First-principles data

trigonal Hg1 Se1 Te1 Zn1 (P3m1); MACE-MPA-0 (machine-learned potential); volume: 30 Å³/atom
rhombohedral Ag1 Bi1 Cl1 N1 (R3m); rev-vdW-DF2; volume: 20 Å³/atom